Crystal, Case, Functional, Normal kinetic energy of the Cl atom at 13.05 fs [eV], Normal kinetic energy of the Cl atom at 24.71 fs [eV], Normal kinetic energy of the Cl atom at 42.17 fs [eV], Normal kinetic energy of the Cl atom at 64.97 fs [eV], Normal kinetic energy of the Cl atom at 87.19 fs [eV]
"initially bare Cu(110), then modified (added Cl: 5.6 per nm²)", "recoil ejection of Cl from the surface, kick along the outward normal to the Cl atom, which has 2 Cl-Cu bonds to the surface and is outermost, 0.72 nm² cell at 0 K, one trajectory after a recoil of 4.052 eV", r²SCAN molecular dynamics, 3.15, 2.19, 1.30, 0.75, 0.58